Formula & Symmetry & System & Functional & Remark & Hafnium-177 hyperfine interaction tensor eigenvalue closest to zero [MHz] & ¹⁷⁷Hf HFC principal value Aii (second largest in magnitude) [MHz] & ¹⁷⁷Hf A-tensor eigenvalue of largest magnitude [MHz] \\
\hline
monoclinic hafnium oxide & P21/c & Ca_Hf-N_O, charge +1, spin 1, on the O site with 3 Hf at a mean 2.08 Å, about C1 symmetry, nucleus: Hf with 6 O at 2.04 to 2.20 Å and 1 N at 2.30 Å, 2.3 Å from the atom with the most spin & HSE06 & the isotropic part lacks core polarization & 8.53 & 8.68 & 19.2 \\
zircon-type hafnium silicate & - & N_O-Ti_Hf, charge 0, spin 1/2, about Cs symmetry, nucleus: Hf with 7 O at 2.10 to 2.28 Å and 1 N at 2.31 Å, 2.31 Å from the atom with the most spin & HSE06 & the isotropic part lacks core polarization & -15.4 & -15.6 & -17.2 \\
ordered Hf0.5Zr0.5O2 & Pc & Al_Hf-Ga_Hf, polar orthorhombic phase, Hf and Zr in alternate (001) planes, charge -1, spin 1/2, about C1 symmetry, nucleus: Hf with 7 O at 2.05 to 2.30 Å, 3.59 Å from the atom with the most spin & HSE06 & this charge is never the stable one; the isotropic part lacks core polarization & -6.33 & -7.81 & -7.84 \\
β-silicon nitride & - & C_Si-Hf_Si, charge +1, spin 1/2, about C1 symmetry, nucleus: Hf with 5 N at 1.99 to 2.78 Å, part of the defect, 3.22 Å from the atom with the most spin & HSE06 & the isotropic part lacks core polarization & -5.65 & -5.90 & -7.00 \\
alpha-quartz silica & - & Hf_Si-Mg_Si, charge -1, spin 1/2, about C1 symmetry, nucleus: Hf with 5 O at 1.92 to 2.39 Å, part of the defect, 2.01 Å from the atom with the most spin & HSE06 & HSE06, which gave the structure, may spread the hole too far; the isotropic part lacks core polarization & -6.42 & -23.1 & -24.4 \\